* W (Im-3m), ordered alloy with Ta on 1 of 16 W sites, neutral W15Ta cell of symmetry Pm-3m, in tension along [100], other stresses relaxed: r²SCAN (remark: not checked against measurements; earlier instabilities weren't tested; too small to tell from the k-mesh's error) change in ideal tensile strength relative to the pure host 1.2 %